Computed values

Formula & System & Method & Remark & Binding energy of the Ru 3d5/2 photoemission line (zero at the Fermi level, calibrated using one measured line) [eV] & XPS chemical shift of Ru 3d5/2 from the substrate component [eV] \\
\hline
bare Ru(0001) & surface Ru atom (bonded to 9 Ru, and to O of the adsorbate; level with the adsorbate-free surface's top heavy atom) beside intact adsorbed tBuCOOH, coverage 0.99 per nm² & PBEsol ΔSCF on r²SCAN+rVV10 geometries & its lab check passed, but had no case like this & 279.90 & -0.09 \\